## Si(111) whose top-layer Si atoms each carry one H, etch step (*Si)SiH(OH)2 + HF(g) + H2O(g) → *SiH + H2O(g) + SiHF(OH)2(g) (HF breaking the last Si-Si back bond, with H2O as the proton's relay), 1.15 nm² cell
RPBE//r²SCAN+rVV10 results
remark: not checked against measurements
co-adsorption energy of both molecules before reaction (negative if bound): -0.58 eV
reaction energy (from the separated reactants to the separated products): -1.53 eV
reaction energy (from the separated reactants to the adsorbed products, before desorption): -1.44 eV
desorption energy of both gaseous products: -0.10 eV

## α-cristobalite SiO2(101) with 4.9 F per nm², etch step (*O)SiF3 + HF(g) + H2O(g) → *OH + H2O(g) + SiF4(g) (HF breaking the last Si-O back bond, with H2O as the proton's relay; once the site has reacted with 2 HF), 1.63 nm² cell
HSE06-D3(BJ)//r²SCAN+rVV10 with a CCSD(T) cluster correction results
remark: not checked against measurements
co-adsorption energy of both molecules before reaction (negative if bound): -0.93 eV
reaction energy (from the separated reactants to the separated products): -0.11 eV
reaction energy (from the separated reactants to the adsorbed products, before desorption): -0.95 eV
desorption energy of both gaseous products: 0.84 eV

## Ge(100)-(2×1), with one H on each dimer atom, etch step (*Ge)2(*GeH)GeH + H2O(g) + NH3(g) → (*Ge)2(*GeH)Ge(OH) + H2(g) + NH3(g) (H2O replacing H, with NH3 as the proton's relay), 1.28 nm² cell
r²SCAN+rVV10 results
remark: not checked against measurements
co-adsorption energy of both molecules before reaction (negative if bound): -0.72 eV
reaction energy (from the separated reactants to the separated products): -0.01 eV
reaction energy (from the separated reactants to the adsorbed products, before desorption): -0.46 eV
desorption energy of both gaseous products: 0.45 eV